According to DFT (r2SCAN), La$_8$Mg$_2$Zn [C2/m, no. 12] has a states at the Fermi level per eV per atom of its element (La 5d) of 1.04, a states at the Fermi level per eV per atom of its element (La 4f) of 0.11 and a states at the Fermi level per eV per atom of its element (Zn 3d) of 0.011.

According to DFT (r2SCAN), NaSm2IrO6 [P21/c] has a net moment without 4f moments of 0.00 μB per formula unit.